Computed values

Experimentally, NaCrS2 (R-3m) has an ordered moment of 2.48 μB (for Cr, powder neutron diffraction). Within DFT (PBE), O3-type NaCrS2 is found to have a largest spin moment on one atom of 2.926 μB.

An Al(Cd) center in MgCdZn2S4 in #156 (1/4 substitution) was studied in DFT (r2SCAN), where its lattice constant a equals 3.944 Å, its lattice constant c equals 12.86 Å, its mean distance from the doped site to its 4 nearest neighbours equals 2.283 Å and its change in volume per atom equals -0.433 %.

A Bi(S) center in S in #152 (1/27 substitution) was studied in vdW-DF-cx, where its net spin moment of the cell equals 1 μB and its largest spin moment on one atom equals 0.725 μB.

Hf5MnAs4 in C2/m was studied in SevenNet-l3i5 (machine-learned potential), where its energy of formation equals -0.84 eV/atom.

Within DFT (r2SCAN), a Te(As) center in cubic BAs in #216 (3.7% Te substitution) is found to have a lattice constant a of 4.805 Å, a mean distance from the doped site to its 4 nearest neighbours of 2.223 Å and a change in volume per atom of 1.130 %.

The (001) surface of HfNb2CN2 in Immm (4.7 Å film) was studied in DFT (PBEsol), where its work function equals 3.68 eV.

Within DFT (LDA), TiHfCN in #160 is found to have a density of states within about 0.4 eV of the Fermi level of 0.305 states/eV per atom.

Within r²SCAN+rVV10, Bi4Sb2STe8 in #12 is found to have a mean electron mass of 0.12 m_e.

A two-dimensional (2D) nanosheet of bulk Janus 3R-MoSSe (3-layer) was studied in PBE+D3(BJ), where its mean distance to the nearest neighbour equals 2.446 Å, its height between the outermost atoms equals 15.67 Å and its mean spacing of the layers equals 6.215 Å.

WMoN2 in P63/mmc was studied in DFT (r2SCAN), where its density of states within about 0.4 eV of the Fermi level equals 0.346 states/eV per atom.

Within MACE-MPA-0 (machine-learned potential), the (110) surface plane of CoPd2Ni in #25 (6.4 Å thick layer) is found to have a surface energy of 1.50 J/m2.

Within DFT (LDA), Zn2SSe in P-4m2 is found to have a calculated widest gap near the Fermi level of 1.429 eV and a calculated gap between filled and empty levels of 1.429 eV.

Within DFT (r2SCAN), the (110) surface plane of MgLiBi in #216 (9.2 Å thick layer) (remark: doubtful: the cells may differ in a second way, such as a distortion that only some of them made, so their differences needn't come from the stated change) is found to have an electron affinity of 3.08 eV.

Within DFT (PBE), the (110) surface plane of ScInN2 in #123 (4.6 Å thick layer) is found to have a surface energy of 0.85 J/m2.

Within DFT (r2SCAN), the (010) surface plane of HfTaSi in #46 (6.3 Å thick layer) (remark: doubtful: it includes the strain energy of another functional's geometry) is found to have a surface energy of 3.18 J/m2.

Within DFT (PBE), the (0001) surface plane of TaGe2 in #180 (9.1 Å thick layer) is found to have a surface energy of 1.73 J/m2.